cadmium zinc telluride (CdZn$_6$Te$_7$) (R3m)
functional: hybrid DFT (HSE06)
theoretical bandgap energy: 1.9 eV

Au-Al compound AuAl (P$\bar{6}$m2)
functional: HSE12s
theoretical bandgap energy: 0.0 eV
experimental value: AuAl (monoclinic B31, P21/m): band gap = 0 eV (metallic, no gap)